According to MACE-MPA-0+D3(BJ) (machine-learned potential), In substituting for W (next to 6 S) in W2S3Se [P3m1] (1 in 8) has an energy of substitution of 3.8 eV. According to DFT-PBE, Cl_O (next to 2 Nb and 1 Ru) in ruthenium niobium oxide RuNbO₄ [Cmmm] (substituted fraction x = 1/16) (remark: doubtful: it includes the strain energy of another functional's geometry) has an energy of substitution of 2.3 eV. According to PBE+D3(BJ), Bi_Te (site 1 of 4) in WMo₃Se₄Te₄ [P3m1] (substituted fraction x = 1/12) has an energy of substitution of 1.2 eV. According to PET-OMat-S (machine-learned potential), As_Sn (next to 3 Ge and 1 Si) in Sn₂Ge₅Si [P3m1] (substituted fraction x = 1/8) has an energy of substitution of 0.0 eV. According to PET-OMat-S (machine-learned potential), Sr_Ba in KBa₄Sb₃O [Fmmm] (substituted fraction x = 1/16) has an energy of substitution of 0.0 eV. At the r2SCAN+rVV10 level, Ru_Co (site 2 of 2) in cobalt nickel silicide Co₃NiSi₈ [Fmmm] (substituted fraction x = 1/6) (remark: doubtful: it includes the strain energy of another functional's geometry) shows an energy of substitution of 0.7 eV. According to DFT-r2SCAN, Ge_Bi (next to 1 Se and 5 Te) in BiSbSeTe₂ [P1] (substituted fraction x = 1/6) (remark: doubtful: it includes the strain energy of another functional's geometry) has an energy of substitution of 0.8 eV. At the DFT-PBEsol level, N substituting for O (site 1 of 4) in BaSrTi2O6 [Amm2] (1 in 18) shows an energy of substitution of 5.1 eV. According to DFT (LDA), B substituting for C (site 2 of 2) in Si2CGe [P3m1] (1 in 8) (remark: doubtful: it includes the strain energy of another functional's geometry) has an energy of substitution of -1.2 eV. According to DFT-PBEsol, Sn_In (next to 4 P) in In₂Al₃P₄As [R3m] (substituted fraction x = 1/8) has an energy of substitution of 1.1 eV. According to DFT-r2SCAN, Ga_Cd (site 2 of 4) in Cd₄SeTe₃ [Pm] (substituted fraction x = 1/16) has an energy of substitution of 1.2 eV. At the vdW-DF2 level, Au_Ni in Ti-Ni-Sn compound TiNiSn [I4̄m2] ((001)-oriented, in-plane biaxial strain of +0.75%, 1 of 8 sites doped) (remark: doubtful: it includes the strain energy of another functional's geometry) shows an energy of substitution of 1.4 eV.